Calculated properties

r²SCAN+rVV10 gives CF3COOH adsorbed on clean Ru(0001) (1.01 nm² surface unit cell) a shortest adsorbate–surface C–Ru distance (C of the adsorbate, Ru of the surface) of 2.12 Å, a shortest adsorbate–surface O–Ru distance (O of the adsorbate, Ru of the surface) of 2.05 Å, a maximum relative elongation of the molecule's C–O bonds on adsorption of 13 % and a net Bader charge of the adsorbed molecule of -0.82 e.